HSE run on MgSbSe₂Br, (110) thin film, about 11 Å thick (on the ordered crystal's own axes), with Cl for the outermost Br finished: EA = 3.90 eV
r²SCAN run on Ruddlesden-Popper Sr₃Fe₂O₆ (space group I4/mmm), (101) face, 3.7 Å film (remark: not the ground state) finished: EA = 2.75 eV
HSE run on ordered Si₀.₅Sn₀.₅ (space group Pmna), (100) face, 8.3 Å film, hydrogen-capped finished: EA = 3.57 eV
r²SCAN run on Ga₂SSeTe (space group Cc), (010) face, 6.9 Å film finished: EA = 4.27 eV
MS0 run on K₂TiBr₄I₂ (space group C2/m), (001) face, 18.7 Å film finished: EA = 4.43 eV
AM05 run on MgZn₂O₃ (space group Pmn2₁), (100) face, 9.7 Å film finished: EA = 3.58 eV
r²SCAN run on ordered Cd₀.₂Hg₀.₈Te (space group I4̄m2), (100) face, 4.6 Å film finished: EA = 3.69 eV
DFT-LDA run on Li2Ba2PSb (space group P-6m2), (11-20) surface, 9.4 Å film finished: EA = 2.39 eV
HSE run on Ca₃Zn₂As₄ (space group C2/m), (010) face, 8.2 Å film finished: EA = 3.48 eV
HSE run on ordered PbSe₀.₅Te₀.₅ (space group I4₁/amd), (100) face, 12.6 Å film finished: EA = 3.37 eV
HSE run on Mg3ZnO4 (space group Cm), (010) surface, 8.2 Å film finished: EA = 2.41 eV
DFT-LDA run on Ga2GeTe (space group I-42d), (110) surface, 4.2 Å film finished: EA = 4.15 eV